According to DFT-r2SCAN, ZnSnSSe in Cm has a V/N of 29.6 A^3/atom.
At the DFT-HSE06 level, Mg6La4CdAg in Fmm2 shows a V/N of 27.8 A^3/atom.